Calculated properties

Formula, Symmetry, Case, Functional, Net spin on all the C atoms [electrons], Net spin on all the Sc atoms [electrons], Net spin on all the Si atoms [electrons]
4H-SiC, P6₃mc, "scandium replacing silicon paired with scandium replacing silicon, polytype: 4H, charge: -1, electron spin: 1/2, sites: quasi-cubic Si + quasi-cubic Si, symmetry: ~C1", hybrid DFT (HSE06), 0.86, 0.12, 0.02